DFT results

## Y5Zr3N8 (space group R-3m), interstitial As
DFT-r2SCAN results
remark: with one N atom pushed out of its site
excess volume of the cell with one added As atom over the pristine cell: 32.8 Å3